Calculated properties

r²SCAN+rVV10 gives C30H41KO6Si (R3m, rhombohedral) a cell volume per atom of 9.9 Å³/atom. r2SCAN predicts that Ca3Ru (Pnma, orthorhombic) has an unscreened Drude plasma frequency ħω_p of 2.11 eV, a minimum Drude plasma frequency over polarization directions of 1.69 eV, a first (lowest) plasmon energy of 8.26 eV, a LSPR quality factor −ε′/ε″ (λ = 633 nm) of 0.19, a solar energy absorption of an opaque layer of 43 % and a visible light transmission (VLT) through a 10 nm film of 31 %. HSE06 gives Rb2PuO2F4 (C2/m) a calculated minimum direct band gap of 4.02 eV. r2SCAN predicts that YRhH3 (Cmcm) has a Re(ε) at 633 nm of 7.3 and a dielectric loss factor ε″ at 633 nm wavelength of 13. r2SCAN gives La2Pd5Si2 (P4/mmm, tetragonal) a 450 nm reflectance of 44 %, a 550 nm reflectance of 56 %, a 633 nm reflectance of 60 % and a 650 nm reflectance of 60 %. r2SCAN gives AgCuSe (C2/m, monoclinic) a 450 nm reflectance of 35 %, a 550 nm reflectance of 31 %, a 633 nm reflectance of 34 % and a 650 nm reflectance of 36 %. r²SCAN+rVV10 predicts that Ca3Sb4Zn2 (C2/m, monoclinic) has an imaginary part of the dielectric constant due to interband transitions at 3 eV of 21 and an imaginary part of the dielectric constant due to interband transitions at 5 eV of 7.3. r²SCAN shifted to the HSE06 gap gives O11Sr4Zr4 (Pm, monoclinic) a calculated onset energy in excess of the band gap Eg of 0.11 eV, a lowest photon energy with direct absorption coefficient α_dir ≥ 10 μm⁻¹ of 1.99 eV, a linear absorption coefficient (direct transitions, 589 nm) of 11 per μm and a limiting efficiency of a 0.5-micrometre-thick solar cell based on the direct absorption spectrum of 21.9 %. r²SCAN+rVV10 gives C4H7N9 (P21/c, monoclinic) an electron density-of-states effective mass of 9.1 m_0, an electron effective density of states (Nc) at room temperature of 6.9e+20 cm^-3, an energy separation to the next conduction band of 0.00 eV, an effective hole mass of 32 m_0, a density-of-states mass md* for holes of 21 m_0 and an effective density of states at the valence band edge at room temperature of 2.4e+21 cm^-3. r2SCAN gives MnPt12Sn3 (P4/mmm, tetragonal) an E_form of -0.42 eV/atom. r2SCAN predicts that Al2Ga2Hf3 (Immm, orthorhombic) has a DOS at the Fermi level (SOC included) of 0.29 per eV per atom. r2SCAN gives YAgIn (P-6m2) an average QTAIM atomic volume of Y of 17.2 Å³, an average QTAIM atomic volume of Ag of 25.8 Å³ and an average QTAIM atomic volume of In of 27.6 Å³. r2SCAN gives Ra3In2UO9 (P-3m1) a calculated E_gap of 1.62 eV. r2SCAN predicts that As3SSc8Te4 (R-3m, rhombohedral) has a 450 nm reflectance of 29 %, a 550 nm reflectance of 31 %, a 633 nm reflectance of 32 % and a 650 nm reflectance of 33 %. r2SCAN predicts that Ga4Pd4Zr3 (Immm, orthorhombic) has a minimum Pd–Ga interatomic distance of 2.53 Å and a minimum Zr–Pd interatomic distance of 2.92 Å. r2SCAN gives As2RhSi3 (P1, triclinic) an As 4p orbital occupancy per atom of 3.5 and a band center ε_4p − E_VBM of occupied As states of -3.51 eV. r2SCAN gives IrPS (Pca21, orthorhombic) a hole effective mass along the a axis of 0.64 m_0, a hole eff. mass (c direction) of 0.83 m_0 and a mh* along b of 0.98 m_0. r2SCAN gives AlBa2Ga3Mg4 (P-4m2, tetragonal) an imaginary part of the dielectric constant due to interband transitions at 0.5 eV of 54, an imaginary part of the dielectric constant due to interband transitions at 0.75 eV of 35, an imaginary part of the dielectric constant due to interband transitions at 1 eV of 27, an imaginary part of the dielectric constant due to interband transitions at 1.25 eV of 15, an imaginary part of the dielectric constant due to interband transitions at 1.5 eV of 9.0 and an imaginary part of the dielectric constant due to interband transitions at 2 eV of 14. r2SCAN gives Na2Sc2Se6Ti (C2/m, monoclinic) a Sc 3d orbital occupancy per atom of 1.6, a Ti 3d orbital occupancy per atom of 2.5, a band center ε_3d − E_VBM of occupied Ti states of -2.77 eV, a Se 4p orbital occupancy per atom of 4.8 and a band center ε_4p − E_VBM of occupied Se states of -2.38 eV. r²SCAN+rVV10 predicts that AgFe2GaTe4 (I-42m, tetragonal) has a minimum Fe–Te interatomic distance of 2.62 Å, a minimum Ga–Te interatomic distance of 2.63 Å and a minimum Ag–Te interatomic distance of 2.75 Å. r2SCAN gives TaZn5Zr6 (Immm, orthorhombic) a volume-normalized absorption cross section of a small nanosphere in water (400–700 nm) of 12 μm²/μm³ and a volume-normalized absorption cross section of a small nanosphere in water (700–1350 nm) of 4.6 μm²/μm³. r2SCAN predicts that Ca2NiSn3 (Cm, monoclinic) has an imaginary part of the dielectric constant due to interband transitions at 0.5 eV of 52, an imaginary part of the dielectric constant due to interband transitions at 0.75 eV of 44, an imaginary part of the dielectric constant due to interband transitions at 1 eV of 33, an imaginary part of the dielectric constant due to interband transitions at 1.25 eV of 23, an imaginary part of the dielectric constant due to interband transitions at 1.5 eV of 27 and an imaginary part of the dielectric constant due to interband transitions at 2 eV of 20. r²SCAN+rVV10 predicts that Au2SSe (Cm, monoclinic) has a B/G of 2.67, a longitudinal elastic wave velocity (vl) of 2.32 km s⁻¹, a transverse elastic wave velocity vt of 1.16 km s⁻¹, an average sound velocity of 1.30 km s⁻¹, a TD of 137 K and a lower limit of lattice thermal conductivity of 0.32 W/(m K). r2SCAN predicts that C2MnY2 (C2/m, monoclinic) has a second-order elastic constant C46 of -6.7 GPa.